SnSiC$_2$ [P$\bar{4}$m2], neutral C on the Si site (C$_{\mathrm{Si}}$), 32-atom supercell, referenced to the pure elements; DFT (PBE); formation energy 4.68 eV
LuAlO$_3$ [Cm], neutral Al vacancy (V$_{\mathrm{Al}}$) (4-fold site), 30-atom supercell, referenced to the pure elements; MACE-MPA-0 (machine-learned potential); formation energy 11.61 eV
SrPd$_2$Ge$_2$ [I4/mmm], neutral Pd vacancy (V$_{\mathrm{Pd}}$), 25-atom supercell, referenced to the pure elements; RPBE (remark: doubtful: it includes the strain energy of another functional's geometry); formation energy 1.35 eV
AgBiS$_2$ [R$\bar{3}$m], neutral S vacancy (V$_{\mathrm{S}}$), 28-atom supercell, referenced to the pure elements; PET-OMat-S (machine-learned potential); formation energy 1.49 eV